At the r²SCAN+rVV10 level, Cd on the Mg site in MgPt3 [No. 65] (substitution level 1/8) shows a density of states within about 0.4 eV of the Fermi energy of 0.632 states/eV per atom. According to HSE06 hybrid DFT, O on the N site in Hf4InGaN2 [No. 187] (substitution level 1/8) has a density of states within about 0.4 eV of the Fermi energy of 0.283 states/eV per atom. According to HSE06+D3(BJ), a neutral missing S atom (site 7 of 8) in NbWS4 [No. 160] (periodic cell with 36 atoms) has a density of states within about 0.4 eV of the Fermi energy of 0.325 states/eV per atom. According to r²SCAN+D3(BJ), Hf2MoWS4Te4 [No. 8] has a density of states within about 0.4 eV of the Fermi energy of 0.365 states/eV per atom. At the GFN1-xTB (tight binding) level, Nb2Pt3S8Se2 [No. 164] (remark: doubtful: it relaxed to a cell whose proportions differ from the given one's by over 8%) shows a density of states within about 0.4 eV of the Fermi energy of 0.813 states/eV per atom. At the r2SCAN meta-GGA level, Ti on the vanadium site in Mg2VRh5B2 [No. 127] (substitution level 1/4) shows a density of states within about 0.4 eV of the Fermi energy of 0.309 states/eV per atom, a near-EF spin polarization of 16.88 % and a maximum site-projected spin moment of 0.765 μB. According to r²SCAN+rVV10, a neutral Y-on-Al antisite defect (12-fold site) in YMn2Al5 [No. 139] (periodic cell with 32 atoms) has a density of states within about 0.4 eV of the Fermi energy of 0.455 states/eV per atom, a near-EF spin polarization of -23.51 % and a maximum site-projected spin moment of 3.429 μB. At the r²SCAN+SOC level, D019 Ni3Sn shows a density of states within about 0.4 eV of the Fermi energy of 0.802 states/eV per atom. According to r²SCAN+D3(BJ)+SOC, a neutral missing Ru atom in Nb2MoRu [No. 225] (periodic cell with 32 atoms) has a density of states within about 0.4 eV of the Fermi energy of 0.425 states/eV per atom. According to r2SCAN meta-GGA, Zr on the Au site in B11 TiAu (with 12.5% zirconium) has a density of states within about 0.4 eV of the Fermi energy of 0.765 states/eV per atom. At the HISS level, Mo on the Hf site in HfTa2N [No. 129] (substitution level 1/8) shows a density of states within about 0.4 eV of the Fermi energy of 0.430 states/eV per atom. At the DFT (PBEsol) level, a neutral N interstitial in La4B2N5 [C2/m] (33-atom cell) shows a density of states within about 0.4 eV of the Fermi energy of 0.139 states/eV per atom. At the DFT (PBEsol) level, Ti2NbCo4Ag [No. 10] shows a density of states within about 0.4 eV of the Fermi energy of 0.860 states/eV per atom, a near-EF spin polarization of 11.97 %, a maximum site-projected spin moment of 0.629 μB and a mixing enthalpy with respect to R-3m Ti3Co4Ag and R-3m Nb3Co4Ag of -1.986 meV per atom. According to r2SCAN meta-GGA, Pd on the Co site in ErCoIn5 [No. 123] (substitution level 1/4) (remark: doubtful) has a density of states within about 0.4 eV of the Fermi energy of 0.637 states/eV per atom, a near-EF spin polarization of -44.48 % and a net magnetic moment of the simulation cell (spin only) of 10.93 μB. According to HSE06 hybrid DFT, Ga on the Zn site in antiperovskite Ni3ZnC (substitution level 1/8) has a density of states within about 0.4 eV of the Fermi energy of 0.471 states/eV per atom. At the HSE06 hybrid DFT level, Cd on the Pd site (site 4 of 4) in Pt2Pd9Cu [No. 123] (with 5.56% cadmium) shows a density of states within about 0.4 eV of the Fermi energy of 0.868 states/eV per atom. At the AM05 level, Ti4AlCN2 [P63/mmc] shows a density of states within about 0.4 eV of the Fermi energy of 0.422 states/eV per atom. According to DFT (PBEsol), PtPd4MgGe [No. 123] has a density of states within about 0.4 eV of the Fermi energy of 0.720 states/eV per atom. According to r2SCAN meta-GGA, Cd on the Ga site in Ta10Ga6N [No. 162] (substitution level 1/12) (remark: doubtful: the average over energy may be far from the value at the Fermi level itself, and can even change the other way) has a density of states within about 0.4 eV of the Fermi energy of 0.407 states/eV per atom. According to DFT (PBEsol), La2GaAl2Si3 [No. 6] has a density of states within about 0.4 eV of the Fermi energy of 0.448 states/eV per atom. At the r2SCAN meta-GGA level, Br substituting for Te (site 1 of 2) in Hf4SnSe8Te2 [P3m1] (1 in 6) shows a density of states within about 0.4 eV of the Fermi energy of 0.173 states/eV per atom. At the HSE06 hybrid DFT level, La8Ge5Bi [No. 82] shows a density of states within about 0.4 eV of the Fermi energy of 0.507 states/eV per atom. According to HSE06 hybrid DFT, BaInBi4 [No. 216] has a density of states within about 0.4 eV of the Fermi energy of 0.396 states/eV per atom. According to HISS, PtCuZn3Sn2 [No. 194] has a density of states within about 0.4 eV of the Fermi energy of 0.202 states/eV per atom. According to HSE06 hybrid DFT, a neutral missing O atom in Ba2ScIrO6 [No. 225] (periodic cell with 30 atoms) has a density of states within about 0.4 eV of the Fermi energy of 0.096 states/eV per atom, a near-EF spin polarization of -99.76 %, a net magnetic moment of the simulation cell (spin only) of 6 μB and a maximum site-projected spin moment of 1.280 μB. According to DFT (PBEsol), Zr3Ti3Ge2P [No. 189] has a density of states within about 0.4 eV of the Fermi energy of 0.499 states/eV per atom. At the HSEsol level, Zn substituting for Sn (4-fold site) in La2Pd4Sn3Ge [C222] (1 in 9) shows a density of states within about 0.4 eV of the Fermi energy of 0.445 states/eV per atom. According to r²SCAN+SOC, Mg on the Zn site (site 2 of 2) in Cu13Zn3 [No. 187] (substitution level 1/9) has a density of states within about 0.4 eV of the Fermi energy of 0.275 states/eV per atom. At the HSE06 hybrid DFT level, Pd substituting for Ir (6-fold site) in Ir3Ni5Si8 [Cm] (1 in 6) shows a density of states within about 0.4 eV of the Fermi energy of 0.173 states/eV per atom. According to DFT (PBEsol), Tl2TaCl6 [No. 164] has a density of states within about 0.4 eV of the Fermi energy of 0.692 states/eV per atom, a G_Hill of 4.04 GPa, an isotropic Young's modulus in the Voigt–Reuss–Hill (VRH) scheme of 10.96 GPa, an elastic tensor component C11 of 35.91 GPa, an elastic tensor component C12 of 13.29 GPa and an elastic tensor component C13 of 2.47 GPa. According to HSE12s, a neutral Ir interstitial in Y2IrRh3Ge4 [P-4m2] (30-atom cell) has a density of states within about 0.4 eV of the Fermi energy of 0.301 states/eV per atom. At the LDA+SOC level, Pt2Si3 [P63/mmc] shows a density of states within about 0.4 eV of the Fermi energy of 0.282 states/eV per atom.